Compound	Space group	Case	Functional	Remark	Result
gamma-VH2	Fm-3m, No. 225	Sn_V, 1 in 16	r²SCAN	doubtful	a-axis length 4.348 angstrom; average bond length at the dopant site (8 nearest neighbors) 2.456 angstrom; volumetric strain based on volume per atom 11.92 %
tetragonal Mn4Fe2Pt2PdNi	I4mm, No. 107	-	PBEsol	-	magnetic moment 1.91 μB/atom
Mg8YAg4	C2/m	neutral Mg-on-Ag antisite, 26-atom cell, from the pure elements	HSE06	doubtful: it includes the strain energy of another functional's geometry	E_f 0.46 eV
monoclinic SnGeSi7C3	Cm, No. 8	-	HSE06	doubtful: it includes the strain energy of another functional's geometry	E_f 0.41 eV per atom
MnAu4Ag	P4/mmm	(101) surface, 9.4 Å film	BEEF-vdW	not the ground state	work function φ 4.91 eV
monoclinic Sr2AgB2S6	C2/m, No. 12	-	HSE06	-	average DOS within approximately ±0.4 eV of the Fermi level 0.073 states/eV per atom
monoclinic ordered Sn0.1875Ge0.8125	Cm, No. 8	Si_Sn (site 3 of 3), 1 in 6	r²SCAN	-	a-axis length 14.21 angstrom; b 8.243 angstrom; lattice parameter c 7.114 angstrom; average bond length at the dopant site (4 nearest neighbors) 2.441 angstrom; volumetric strain based on volume per atom -1.941 %
trigonal NiCu5 (10-10)	P-3m1, No. 164	6.5 Å film	HISS	-	average DOS within approximately ±0.2 eV of the Fermi level 0.231 states/eV per atom; DOS spin polarization near E_F -9.30 %; maximum site-projected spin moment 0.952 μB
TiMo2S3Se3	Cm	Bi substituting for S (next to 1 Mo and 2 Ti), 1 in 9	HSE06+D3(BJ)	doubtful: a missing or small moment may come from starting with too little spin, or none	calculated highest occupied to lowest unoccupied eigenvalue gap 0.000 eV
K2NaCdF6	I4/m	Al substituting for Cd, 1 in 4	PBEsol	doubtful: the average over energy may be far from the value at the Fermi level itself, and can even change the other way	average DOS within approximately ±0.4 eV of the Fermi level 0.517 states/eV per atom
rhombohedral Rb2AuCl	R-3m, No. 166	S_Cl, 1 in 7	DSH	-	calculated highest occupied to lowest unoccupied eigenvalue gap 2.705 eV; total magnetization of the cell 1 μB; maximum site-projected spin moment 0.885 μB
orthorhombic CsKZnSn (010)	Ama2, No. 40	12.3 Å film	r²SCAN	-	CBM depth below vacuum 2.18 eV
CsCdAs	P4/nmm	(100) surface, 11.5 Å film	HSE06	-	surface energy γ 0.35 J m⁻²
Zr3Ti2TaN6	C2/m	-	r²SCAN	-	a-axis length 5.436 angstrom; b 9.419 angstrom; lattice parameter c 5.443 angstrom
InGaNAs	R3m	-	PBEsol	-	elastic constant C44 24.48 GPa; isotropic Poisson ratio (VRH) 0.347; Vickers hardness (empirical model) 4.347 GPa; longitudinal wave speed c_L in a polycrystal 4.530 km s⁻¹; transverse acoustic velocity v_T in polycrystalline form 2.190 km s⁻¹; Debye temperature Θ_D from the average sound velocity 275.0 K
monoclinic Mg2PtAg3O6	C2/m, No. 12	-	HSE06	-	calculated band gap 0.00 eV
tetragonal ordered Sr0.5Ca1.5CuSb	P-4m2, No. 115	-	SevenNet-l3i5+D3(BJ) (machine-learned potential)	-	E_f -0.55 eV per atom
CsRb2IrO4	I-4m2	neutral O interstitial, 32-atom cell, from the pure elements	PBEsol	-	E_f -0.60 eV
tetragonal Cd7S5Se2	I-4m2, No. 119	Se_i^{0}, 28-atom cell	DD-RSH-CAM	-	calculated widest band gap in the vicinity of the Fermi level 1.979 eV; calculated highest occupied to lowest unoccupied eigenvalue gap 1.979 eV
tetragonal FeCoNi3 (100)	I4mm, No. 107	7.4 Å film	r²SCAN	-	magnetic moment 1.42 μB/atom
monoclinic Ge3As2P	C2/m, No. 12	V_Ge^{0} (next to 3 As and 1 Ge), 36-atom cell, from the pure elements	rVV10	doubtful: the cell, or its vacuum, may be too small for this result	E_f 2.21 eV
Cs2HgBr	Cmcm	(001) surface, 5.2 Å film	PBEsol	-	work function φ 1.94 eV
Ba2LaRuO6	P-1	Co substituting for Ru, 1 in 4	BLYP	not the ground state; doubtful: it includes the strain energy of another functional's geometry	substitution energy 1.85 eV
tetragonal Cu2VS4	P-42m, No. 111	freestanding sheet, 2 layers	r²SCAN	-	work function φ 6.13 eV